First-principles data

* InEt3 adsorbed on bare β-Ga2O3(010), coverage 0.73 per nm², reacted: split into InC4H10 (on O) and C2H5 (on Ga), 1 In-C bond opened: rev-vdW-DF2//r2SCAN+rVV10 (remark: not checked against measurements; the surface is metastable, as it has a lower form; other products may be lower) reactive adsorption energy from the gas (negative if exothermic) -3.41 eV
* acetic acid adsorbed on hydroxylated bixbyite Y2O3(111), with 3.1 bridging OH per nm², coverage 0.52 per nm², reacted: split into C2H3O2 (on Y) and H (on O), 1 O-H bond opened: ωB97M-V//r2SCAN+rVV10 (remark: not checked against measurements; other products may be lower) reactive adsorption energy from the gas (negative if exothermic) -2.82 eV
* SiHMe3 adsorbed on Si(100)-(2×1), with one F on each dimer atom, coverage 0.85 per nm², reacted: split into SiC3H9F (with F from the surface, unbound) and H (on Si), 1 Si-H bond opened: RPBE-D3//r2SCAN+rVV10 (remark: not checked against measurements; other products may be lower) reactive adsorption energy from the gas (negative if exothermic) -0.87 eV
* AlMe3 adsorbed on Mo(110), with half a layer of O in threefold hollows (2×1), coverage 0.89 per nm², reacted: split into AlC2H6 (on O) and CH3 (on Mo), 1 Al-C bond opened: r2SCAN+rVV10 (remark: not checked against measurements; counts from the monomer, though the vapour can be largely dimers; other products may be lower) reactive adsorption energy from the gas (negative if exothermic) -2.70 eV
* HNEt2 adsorbed on α-quartz SiO2(0001) with 9.7 geminal silanols per nm², coverage 0.70 per nm², reacted: C4H12N (with H from the surface, unbound): ωB97M-V//r2SCAN+rVV10 (remark: the same calculation in r2SCAN+rVV10 missed its lab check; other products may be lower) reactive adsorption energy from the gas (negative if exothermic) -0.83 eV
* SiCl2/C54-TiSi2(001), clean surface, coverage 0.64 per nm², reacted: split into Si (on Si and Ti) and 2 × Cl (on Ti), 2 Si-Cl bonds opened: optB88-vdW (remark: not checked against measurements; the thin slab distorts; the surface is metastable, as it has a lower form; other products may be lower) reactive adsorption energy from the gas (negative if exothermic) -4.35 eV
* GaMe3 adsorbed on bare TiN(111), ending in Ti, coverage 1.08 per nm², reacted: split into GaCH3 (on Ti) and 2 × CH3 (on Ti), 2 Ga-C bonds opened: vdW-DF2 (remark: the same calculation in r2SCAN+rVV10 missed its lab check; other products may be lower) reactive adsorption energy from the gas (negative if exothermic) -4.29 eV
* acetylacetone (enol) adsorbed on bare monoclinic HfO2(001), coverage 0.95 per nm², reacted: split into C5H7O2 (on Hf) and H (on O), 1 O-H bond opened: HSE06-D3//r2SCAN+rVV10 (remark: the surface is metastable, as it has a lower form; other products may be lower) reactive adsorption energy from the gas (negative if exothermic) -4.17 eV
* EtSH adsorbed on bare β-Si3N4(0001), coverage 0.67 per nm², reacted: split into C2H5S (on N and Si) and H (on Si), 1 S-H bond opened: RPBE-D3//r2SCAN+rVV10 (remark: not checked against measurements; the surface is metastable, as it has a lower form; other products may be lower) reactive adsorption energy from the gas (negative if exothermic) -2.96 eV
* HBr/Ni(111), clean surface, coverage 1.20 per nm², reacted: split into Br (on Ni) and H (on Ni), 1 Br-H bond opened: vdW-DF2 (remark: the same calculation in r2SCAN+rVV10 missed its lab check; other products may be lower) reactive adsorption energy from the gas (negative if exothermic) -1.59 eV
* H2O on the pristine SrO-terminated (001) surface of tetragonal SrTiO3, coverage 0.83 per nm², reacted: split into OH (on Sr) and H (on O), 1 O-H bond opened: r2SCAN+rVV10 (remark: the real surface's reconstruction is left out; other products may be lower) reactive adsorption energy from the gas (negative if exothermic) -1.47 eV
* O2 adsorbed on amorphous Si2N2O with 1.7 NH2, 3.4 OH and 3.4 NH per nm², coverage 0.85 per nm², reacted: split into O (on N) and O (on Si), 1 O-O bond opened: r2SCAN+rVV10 (remark: not checked against measurements; one small patch, and a learned potential made the glass; the surface is metastable, as it has a lower form; other products may be lower) reactive adsorption energy from the gas (negative if exothermic) -0.35 eV
* BuNH2 adsorbed on hydroxylated anatase TiO2(001), with 4.7 terminal OH per nm², coverage 0.78 per nm², reacted: C4H12N (with H from the surface, unbound): r2SCAN+rVV10 (remark: not checked against measurements; the real surface's reconstruction is left out; other products may be lower) reactive adsorption energy from the gas (negative if exothermic) -1.42 eV
* As(OEt)3 adsorbed on bare Cu(111), coverage 0.67 per nm², reacted: split into C4H10AsO2 (on Cu) and C2H5O (on Cu), 1 As-O bond opened: r2SCAN+rVV10 (remark: this method missed its lab check; other products may be lower) reactive adsorption energy from the gas (negative if exothermic) -1.80 eV
* AlMe3 adsorbed on bare θ-TaN(0001), ending in Ta, coverage 1.12 per nm², reacted: split into AlC3H8 (on Ta) and H (on Ta), 1 C-H bond opened: r2SCAN+rVV10 (remark: this method missed its lab check; counts from the monomer, though the vapour can be largely dimers; the surface is metastable, as it has a lower form; other products may be lower) reactive adsorption energy from the gas (negative if exothermic) -4.61 eV
* B2H6 on clean MgO(100), coverage 0.71 per nm², reacted: 1 of its B on 2 Mg and 1 O, rearranged, and in the adsorbate 1 B-H bond opened: r2SCAN+rVV10 (remark: not checked against measurements; other products may be lower) reactive adsorption energy from the gas (negative if exothermic) -1.25 eV